Calculated properties

## Ge3N4 (P31c), -1% biaxial strain in the (0001) plane
r²SCAN results
remark: doubtful
orientationally averaged effective hole mass (harmonic average): 1.413 m_0